| Compound | System | Method | C$_{Q}$(¹¹⁵In) [MHz] | ∫(ρ↑ − ρ↓) dV over the atom's Voronoi cell [electrons] |
|---|---|---|---|---|
| cubic diindium trioxide | iridium substitutional on indium, charge +3, spin 3/2, on the In site with 6 O at a mean 2.18 Å, about S6 symmetry, nucleus: In with 6 O at 2.11 to 2.27 Å, 3.88 Å from the atom with the most spin, mean of 6 alike | r2SCAN on HSE06 geometries | -140 | 0.001 |